Computed values

Ba$_3$SrFe$_2$O$_9$ (barium strontium iron oxide) (P$\bar{3}$m1) | r2SCAN+U | 5p orbital population per Ba atom (occupied states) 5.9 | centroid of the occupied Ba 5p PDOS (E$_{VBM}$ = 0) -10.55 eV | 3d orbital population per Fe atom (occupied states) 5.6 | centroid of the occupied Fe 3d PDOS (E$_{VBM}$ = 0) -5.53 eV | 2p orbital population per O atom (occupied states) 5.1 | centroid of the occupied O 2p PDOS (E$_{VBM}$ = 0) -2.03 eV
CePu3Br8 (C2/m) | DFT-HSE06 | theoretical VBM–CBM gap 0.00 eV
Zr-Pd-Sn compound ZrPd$_7$Sn$_2$ (I4/mmm) | DFT-r2SCAN | real part of the relative permittivity at 633 nm -1.8 | ε″(633 nm) 35
Ba$_2$Ir$_2$Sn$_2$B (barium iridium tin boride) (C2/m) | DFT-r2SCAN | CIE 1976 lightness 69 | a* value -2 | CIE 1976 b* coordinate -2 | chroma in the CIE L*a*b* colour space 2
SmPtGe$_2$ (samarium platinum germanide) (Immm) | DFT-r2SCAN | samarium 5d density of states at the Fermi energy per eV per samarium atom 0.41 | platinum 5d density of states at the Fermi energy per eV per platinum atom 0.16 | germanium 4s density of states at the Fermi energy per eV per germanium atom 0.030 | germanium 4p density of states at the Fermi energy per eV per germanium atom 0.20
CsTlCdF6 (Imma) | DFT-r2SCAN | V/N 20.4 A^3/atom
Li$_2$ZrCl$_6$ (lithium zirconium chloride) (P$\bar{3}$1c) | r2SCAN+rVV10 | mean Bader basin volume V$_{Bader}$ of Li 3.6 Å3 | mean Bader basin volume V$_{Bader}$ of Zr 11.5 Å3 | mean Bader basin volume V$_{Bader}$ of Cl 30.3 Å3
AuP$_2$ (gold phosphide) (C2/c) | DFT-r2SCAN | plasma energy 4.23 eV | r.m.s. Fermi speed 5.83 ×10⁵ m/s | figure of merit ρ$_{0λ}$ 17.0 ×10⁻¹⁶ Ω m² | plasma frequency along the direction where it is lowest 3.22 eV | plasma frequency along the direction where it is highest 5.49 eV | ρ × λ (best axis) 10.4 ×10⁻¹⁶ Ω m²
La-Ni-Al compound La$_8$NiAl$_2$ (C2/m) | DFT-r2SCAN | elastic stiffness C11 58.4 GPa | elastic stiffness C12 28.5 GPa | elastic stiffness C13 30.5 GPa | elastic stiffness C22 68.9 GPa | elastic stiffness C23 30.6 GPa | elastic stiffness C33 70.8 GPa
Ba5Bi3 (P63/mcm) | r2SCAN+rVV10 | number of electrons outside the atoms per formula unit 0.29
CsHBrCl (Ima2) | r2SCAN with spin–orbit coupling | spin-splitting energy ΔE (VB) 2 meV | valence-band spin-splitting coefficient α 0.06 eV Å | spin-splitting energy ΔE (CB) 0.00 meV
Cu$_2$FeSnS$_4$ (copper iron tin sulfide) (P$\bar{4}$2m) | DFT-r2SCAN | average partial charge on copper by Bader partitioning 0.55 e | average partial charge on iron by Bader partitioning 1.05 e | average partial charge on tin by Bader partitioning 1.48 e | average partial charge on sulfur by Bader partitioning -0.91 e